Simulation summary

Crystal; Symmetry; System; Theory; Remark; Work function φ [eV]
(110) cubic NiSrSi surface; No. 198; 8.8 Å slab; HSE06; -; 2.36
SrScIn; -; (100) film, about 7 Å thick (on the ordered crystal's own axes), with Al for the outermost In; PBEsol; -; 3.21
MgZr2Au3; P4/mmm; (110) surface, 8.7 Å film; r2SCAN; -; 3.89
(010) orthorhombic CuSr2 surface; No. 62; 4.3 Å slab; HSE06; -; 2.54
(0001) hexagonal AlAu surface; No. 193; 9.5 Å slab; LDA; -; 4.90
(100) monoclinic Ag2Te2Se surface; No. 12; 13.8 Å slab; HISS; -; 5.49
(10-10) hexagonal GaCu2Y3Mg3 surface; No. 189; 6.4 Å slab; HISS; -; 3.06
(0001) hexagonal Cu3Pd3Cr surface; No. 176; 4.4 Å slab; HSE06; not the ground state; 4.85